In the lab, unstrained MnCO3 (calcite, R-3c) shows an ordered moment of 5 μB (for Mn). According to r²SCAN, rhodochrosite (manganous carbonate) (under uniaxial strain of +2% in the [0001] direction, other dimensions fixed) has a largest spin moment on one atom of 4.572 μB, an energy relative to the unstrained cell of 1.270 meV/atom and a uniaxial stress, positive in tension of 2.450 GPa.

At the PET-OMat-S (machine-learned potential) level, TaCo3Si5 (I-4m2, no. 119) shows an energy of formation of -0.44 eV/atom.

According to MACE-MPA-0 (machine-learned potential), ScGa3Al3N7 (Cm, no. 8) (remark: without LO-TO splitting) has a top optical phonon of 761 cm-1.

At the HSE level, Cs2AgCuBr6 (I4/mmm, no. 139) (biaxially strained by +1% in the (001) plane) (remark: doubtful) shows a theoretical band gap of 0.42 eV.

At the BEEF-vdW level, Ti2CoMg (F-43m, no. 216) (remark: doubtful) shows an elastic constant C12 of 84.78 GPa, an elastic constant C44 of 28.24 GPa, a largest spin moment on one atom of 0.913 μB, a Poisson's ratio (Hill average) of 0.403, a longitudinal speed of sound in a polycrystal of 4.959 km/s and a transverse speed of sound in a polycrystal of 1.999 km/s.

At the r²SCAN level, nickeline (nickel monoarsenide) (biaxially strained by -1.5% in the (10-10) plane) shows a lowest optical phonon at the zone centre (negative if imaginary) of 112.8 cm⁻¹.

According to HSE, ZnSnS3 (R-3, no. 148) has an energy of formation of -0.52 eV/atom.

At the HSE level, Mn3Ir (P6_3/mmc, no. 194) (external pressure of 2 GPa) shows a density of states within about 0.2 eV of the Fermi level of 0.874 states/eV per atom.